Calculations on a neutral magnesium-on-aluminum antisite defect in Al4CaMg8 (C2/m, no. 12) (26 atoms per supercell) with revTPSS yield a density of states N(E) averaged over approximately EF ± 0.4 eV of 0.401 states/eV per atom.
With PBEsol, we obtain for OPb2Zr6 (P4/mnc, no. 128) a density of states N(E) averaged over approximately EF ± 0.4 eV of 0.736 states/eV per atom.
Calculations on NiPd2Zn (Fm-3m, no. 225) with r2SCAN+rVV10 yield a density of states N(E) averaged over approximately EF ± 0.4 eV of 0.743 states/eV per atom, a spin polarization ratio near the Fermi energy of -71.10 % and a largest single-site spin moment (m_max) of 0.821 μB.
Calculations on cobalt-site lithium in CoTa2 (I4/mcm, no. 140) (on 1 of 8 sublattice sites) with r2SCAN yield a density of states N(E) averaged over approximately EF ± 0.4 eV of 0.900 states/eV per atom.
With TM, we obtain for a neutral iron-on-germanium antisite defect in FeGe2Hf6 (P31m, no. 157) (27 atoms per supercell) a density of states N(E) averaged over approximately EF ± 0.4 eV of 0.985 states/eV per atom.
Calculations on a neutral tantalum vacancy (next to 7 Al, 5 Cu and 4 Ta) in Al4Cu4Ta3W (Cm, no. 8) (36 atoms per supercell) with LDA yield a density of states N(E) averaged over approximately EF ± 0.4 eV of 0.475 states/eV per atom.
With PBEsol, we obtain for a neutral platinum vacancy (site 1 of 5) in Mn3Pt12Sn (P4/mmm, no. 123) (32 atoms per supercell) a density of states N(E) averaged over approximately EF ± 0.4 eV of 0.800 states/eV per atom, a spin polarization ratio near the Fermi energy of 28.44 %, a net spin magnetization integrated over the cell of 24.77 μB and a largest single-site spin moment (m_max) of 3.826 μB.
With PBEsol, we obtain for a neutral Si vacancy (next to 5 Si, 3 Ti and 2 W) in Ti3WSi8 (C222) (24-atom cell) a density of states N(E) averaged over approximately EF ± 0.4 eV of 0.417 states/eV per atom.
Calculations on ZrTaAu8 (Cmmm) with LDA yield a density of states N(E) averaged over approximately EF ± 0.4 eV of 0.499 states/eV per atom.
Calculations on gallium-site cadmium in C2GaMo2Ti (P63/mmc, no. 194) (on 1 of 8 sublattice sites) with PBEsol yield a density of states N(E) averaged over approximately EF ± 0.4 eV of 0.421 states/eV per atom.
With r2SCAN+D3(BJ)-ATM, we obtain for ordered W0.75Mo0.25 (C2/m, no. 12) a density of states N(E) averaged over approximately EF ± 0.4 eV of 0.469 states/eV per atom.
With HSE06, we obtain for magnesium-site gold in MgSnTi2 (P4/mmm, no. 123) (on 1 of 8 sublattice sites) a density of states N(E) averaged over approximately EF ± 0.4 eV of 0.629 states/eV per atom.
Calculations on Ta3Ru4Al (P4/mmm) with MS-PBEl yield a density of states N(E) averaged over approximately EF ± 0.4 eV of 0.550 states/eV per atom.
With HSE06, we obtain for ordered ScTe0.5S0.5 (P63/mmc, no. 194) a density of states N(E) averaged over approximately EF ± 0.4 eV of 0.306 states/eV per atom.
Calculations on Ga substituting for In (site 4 of 4) in In4Au3SnBi (P3m1) (1 in 16) with PBEsol yield a density of states N(E) averaged over approximately EF ± 0.4 eV of 0.362 states/eV per atom.
Calculations on a neutral iron self-interstitial in FeGdSi (P4/nmm, no. 129) (24 atoms per supercell) with r2SCAN (remark: doubtful) yield a density of states N(E) averaged over approximately EF ± 0.4 eV of 0.739 states/eV per atom, a spin polarization ratio near the Fermi energy of -11.73 %, a net spin magnetization integrated over the cell of 77.23 μB and a largest single-site spin moment (m_max) of 7.330 μB.
Calculations on a neutral silver vacancy in Ag2PtY (I4/mmm, no. 139) (36 atoms per supercell) with MS1 yield a density of states N(E) averaged over approximately EF ± 0.4 eV of 0.305 states/eV per atom.
With LDA, we obtain for C2GeInSc4 (P-6m2, no. 187) a density of states N(E) averaged over approximately EF ± 0.4 eV of 0.463 states/eV per atom.
With vdW-DF2, we obtain for RuIrO4 (I41md) a density of states N(E) averaged over approximately EF ± 0.4 eV of 0.481 states/eV per atom.
Calculations on Al12Nb2TiW (Cmm2, no. 35) with BEEF-vdW yield a density of states N(E) averaged over approximately EF ± 0.4 eV of 0.215 states/eV per atom.
With r2SCAN, we obtain for palladium-site lithium (site 2 of 3) in Pd4Zr3 (R-3, no. 148) (on 1 of 16 sublattice sites) a density of states N(E) averaged over approximately EF ± 0.4 eV of 0.699 states/eV per atom.
Calculations on NbO8Sr6 (Fm-3m, no. 225) with HISS yield a density of states N(E) averaged over approximately EF ± 0.4 eV of 0.414 states/eV per atom.
Calculations on nitrogen-site oxygen (site 2 of 3) in C3N3Ti4V2 (P3m1, no. 156) (16.7% O substitution) with r2SCAN yield a density of states N(E) averaged over approximately EF ± 0.4 eV of 0.450 states/eV per atom.
With r2SCAN, we obtain for Sr3Pd2As3 (P21/m) a density of states N(E) averaged over approximately EF ± 0.4 eV of 0.349 states/eV per atom.
With r2SCAN, we obtain for Cu5Ge (Cmmm, no. 65) a density of states N(E) averaged over approximately EF ± 0.4 eV of 0.309 states/eV per atom.
With LDA, we obtain for Ta2V3Rh (P63/mmc) a density of states N(E) averaged over approximately EF ± 0.4 eV of 0.988 states/eV per atom.
With PBEsol, we obtain for Bi substituting for Sn (site 5 of 5) in Sn5Ge3Si4 (Pm) (1 in 10) a density of states N(E) averaged over approximately EF ± 0.4 eV of 0.197 states/eV per atom.
Calculations on Al substituting for Zn in PtAu2Zn (P4mm) (25% Al) with HSE06 yield a density of states N(E) averaged over approximately EF ± 0.4 eV of 0.233 states/eV per atom.
With r2SCAN, we obtain for anti-CdI2-type dititanium oxide a density of states N(E) averaged over approximately EF ± 0.4 eV of 0.353 states/eV per atom.
With PBEsol, we obtain for a neutral vanadium vacancy in CRhV2 (P63/mmc, no. 194) (32 atoms per supercell) a density of states N(E) averaged over approximately EF ± 0.4 eV of 0.790 states/eV per atom.
Calculations on La4O (Pm-3m, no. 221) with WC yield a density of states N(E) averaged over approximately EF ± 0.4 eV of 1.160 states/eV per atom.
With MS-PBEl, we obtain for ordered AlAs0.5Sb0.5 (Cm, no. 8) a density of states N(E) averaged over approximately EF ± 0.4 eV of 0.294 states/eV per atom.